Compound & Symmetry & System & Functional & Heat of solution of O on C's site [eV] & Heat of solution of O on C's site at saturation [eV] & Change of volume by one atom of O on C's site [Å³] \\
\hline
scandium tantalum carbide Sc$_4$Ta$_2$C$_5$ & C2/m & O at infinite dilution & DFT (r2SCAN) & -7.78 & -0.94 & -6.5 \\